With r²SCAN+rVV10//rev-vdW-DF2, we obtain for HCOOH adsorbed on Rh(111) precovered with 3.0 PF3 per nm² (1.01 nm² cell) (remark: the same calculation in rev-vdW-DF2 missed its lab check on clean surfaces; the slab's lower magnetic state isn't used) an adsorption energy (negative values indicate binding) of -1.02 eV. With LAK on r²SCAN geometries, we obtain for an O atom (bonded to 1 In, 1 Ga and 2 Zn; 3.78 Å from the defect) at an O vacancy (charge +2; the missing O was bonded to 4 Zn; nearest metals Zn at 2.1 Å, Zn at 2.6 Å, Zn at 2.8 Å, Zn at 2.9 Å and Ga at 3.5 Å) in amorphous In-Ga-Zn oxide (In:Ga:Zn = 1:3:6) (remark: such values missed their lab check; a learned potential made the glass) a ¹⁷O C_Q of -2.74 MHz. Calculations on a surface Si atom (bonded to 2 Si and Ge, and to Al of the adsorbate; 0.1 Å below the adsorbate-free surface's top heavy atom) beside the adsorbed product of the step Si-H* + AlCl3 → Si-AlCl2* + HCl on Si<sub>0.5</sub>Ge<sub>0.5</sub>(100)-(2×1) slab whose dimer atoms each carry one H (θ = 0.82 nm⁻²) with r²SCAN+rVV10 (remark: one random arrangement of the alloy; the product may have lower forms) yield an internuclear distance of the silicon-silicon bond of 2.36 angstrom, a silicon–germanium bond length of 2.46 angstrom and a silicon–aluminum bond distance to the adsorbate of 2.40 angstrom. Calculations on Ru(Me-amd)(CO)2 adsorbed on Al/Ru-terminated RuAl(110) (Me-amd: N,N'-dimethylacetamidinate) with rev-vdW-DF2 yield an internal C-C bond length of the adsorbate of 1.51 angstrom, a max. Ru-C bond length (adsorbate) of 2.32 angstrom and a max. C-O bond length (adsorbate) of 1.19 angstrom. Calculations on a substitutional silicon impurity at the iridium site (Si<sub>Ir</sub>) in Ir1 O2 (space group P4<sub>2</sub>/mnm, No. 136) with DFT-r2SCAN (remark: not checked against measurements) yield a heat of solution of silicon (references: bulk Si and bulk Ir) of -4.65 eV. Calculations on a complex of one oxygen vacancy and 2 hydrogen atoms near the interface of amorphous HfO<sub>2</sub> on single-layer WS<sub>2</sub> (in the amorphous HfO<sub>2</sub>, 1.1 Å away from interface 1) with HISS (remark: one site in one model; the defect moves or rebonds away from this site; a lower structure may be missing; the passivant doesn't stay bonded at the defect; not checked against measurements) yield a passivation ΔE referenced to molecular H<sub>2</sub>, midgap Fermi level of single-layer WS<sub>2</sub>, negative if exothermic of -1.24 eV. With DFT-PBEsol, we obtain for Zn transport along the coincidence interface of Rh(111) with SiO<sub>2</sub>(0001) (α-quartz, O-terminated) (13:4 lattice match, 13.9° rotation, strains of -1.5% and -1.5% in SiO<sub>2</sub>) (remark: the same calculation in r2SCAN missed its lab check; an idealized interface) an energy penalty for substitutional occupancy by Zn relative to its most stable state there of 0.00 eV, an excess energy of the Zn_Rh–V_Rh defect complex over the most favorable Zn state there of 0.32 eV and an energy of interstitial or interstitialcy Zn above the most favourable Zn configuration there of 0.59 eV. With TASK on r²SCAN+rVV10 geometries, we obtain for a wurtzite Al<sub>0.67</sub>Sc<sub>0.33</sub>N(0001) film sandwiched between two Mo(110) electrodes under short-circuit boundary conditions (8 cation planes thick, ordered alloy with zigzag chains of the rarer cation, bcc Mo strained to fit the film, abrupt single-domain model, with W in place of the metal of the electrode's first plane at its top interface, polarized toward the top interface) (remark: the same calculation in HSE06 missed its lab check) an electron barrier Φ<sub>e</sub> at the interface with negative bound polarization charge of 1.43 eV, an n-type SBH (polarization into the interface) of 1.87 eV, a depth of the valence-band maximum below the electrode Fermi level (P away from the interface) of 2.57 eV and a depth of the valence-band maximum below the electrode Fermi level (P toward the interface) of 2.12 eV. With DFT-r2SCAN, we obtain for a Zn atom (bonded to 5 O; 3.88 Å from the defect) at an O vacancy with one H 2.8 Å away (charge -1; as H on metal; the missing O was bonded to 3 Ga; the metals nearest to the vacant site are Ga at 1.5 Å, Ga at 1.6 Å, Ga at 2.5 Å, Zn at 3.3 Å and Zn at 3.7 Å) in amorphous gallium zinc oxide with an atomic Ga:Zn ratio of 1:2 (remark: such values missed their lab check; a learned potential made the glass; metals trap two of the electrons, and in HSE06 such forms are almost never as stable as charge +1) a ⁶⁷Zn quadrupole coupling constant (C_Q) of 33.6 MHz and an asymmetry η<sub>Q</sub> of the quadrupole coupling tensor of 0.43. Calculations on the reaction Cl(g) → Cl(surface) on In<sub>0.5</sub>Ga<sub>0.5</sub>As (110) surface, bare before adsorption, with 16.5 × 10¹⁴ Cl atoms/cm² adsorbed (1.46 nm^2 surface supercell) with rev-vdW-DF2//r²SCAN+rVV10 (remark: r2SCAN+rVV10 missed its lab check on metals; a rebuilt layer, which a real surface needn't reach; the alloy is an ordered stand-in) yield a mean reaction energy between zero coverage and this coverage of -2.86 eV. Calculations on SiH(CH<sub>3</sub>)<sub>3</sub>* dissociation to SiH(CH<sub>3</sub>)<sub>2</sub>* + CH<sub>3</sub>* on CH<sub>3</sub>-precovered Mo(110) (7.1 CH<sub>3</sub> nm⁻²) (cell cross-section 1.12 nm^2) with optB88-vdW//rev-vdW-DF2 (remark: the same calculation in rev-vdW-DF2 missed its lab check on clean surfaces' barriers; the layer rearranges into a higher form than its reference, and a lower one may exist; only an estimate, as no saddle converged) yield an activation energy (E<sub>a</sub>) relative to the adsorbed reactant state of 2.37 eV, a TS energy vs. gas-phase reactant of 1.92 eV and a TS energy shift, covered minus clean surface, gas-referenced of 1.53 eV. Calculations on the reaction SiH3N(CH3)2* → SiH2N(CH3)2* + H* on Si-terminated MnP-type RhSi(011) (axes b < a < c) precovered with 3.8 PF3 per nm² (cell cross-section 1.58 nm^2) with harmonic transition-state theory on rev-vdW-DF2 (remark: this method missed its lab check on clean surfaces' barriers; the layer rearranges into a higher form than its reference, and a lower one may exist; an adsorbed state may be short-lived; it may split as it lands; may be too fast, as any rise to the separated fragments isn't counted) yield a log₁₀ of the forward rate constant k<sub>f</sub> (s⁻¹) at 200 °C of 13.0, a log₁₀ of the forward rate constant k<sub>f</sub> (s⁻¹) at 300 °C of 13.0 and a log₁₀ of the forward rate constant k<sub>f</sub> (s⁻¹) at 400 °C of 13.0. Calculations on the silicon–titanium complex (Si<sub>C</sub>–Ti<sub>Si</sub>) in 4H-SiC (4H polytype, charge 0, on the C site with 4 Si at 1.89 Å and the Si site with 4 C at 1.88 to 1.89 Å, atom: C with 3 Si at 1.85 to 1.87 Å and 1 Ti at 2.00 Å, 2.0 Å from the defect) with PBEsol ΔSCF on r²SCAN geometries (remark: such values missed their lab check) yield a C 1s BE shift referenced to the same crystallographic site in the pristine host of -0.58 eV and a C 1s BE shift referenced to the mean over C sites in the pristine host of -0.61 eV. Calculations on single Pb atom on suspended single-layer 1T-ZrS<sub>2</sub> with one V_S in the top face (initial adsorption site, atom arriving from below) with r²SCAN+rVV10 (remark: this method missed its lab check) yield an out-of-plane position relative to the sheet centre plane of -3.26 angstrom. Calculations on the boron–carbon complex (B<sub>Si</sub>–C<sub>Si</sub>) in beta-Si<sub>3</sub>N<sub>4</sub> (total spin moment of 1 μB in the 0 charge state and 0 μB in the -1 charge state, with a metastable structure in the -1 charge state) with DFT-r2SCAN (remark: the pair isn't bound at some charges) yield a total mass-weighted distortion ΔQ (0/-1) of 1.14 amu^½ Å and a largest single-atom relaxation between charge states 0 and -1 of 0.11 angstrom. Calculations on an N atom (bonded to 2 C and Hf) of intact adsorbed Hf(NMe2)4 on adsorbate-free β-Ga<sub>2</sub>O<sub>3</sub>(010) (θ = 0.73 nm⁻²) with HSE06 ΔSCF on r²SCAN+rVV10 geometries (remark: not checked against measurements; the surface is metastable, as it has a lower form; partly dissociated, with a bond stretched by over 18%; a bond of the surface opens) yield a N 1s XPS peak shift in binding energy, with N bonded to 2 C and one Hf in vapor-phase Hf(NMe2)4 set to zero of 0.65 eV.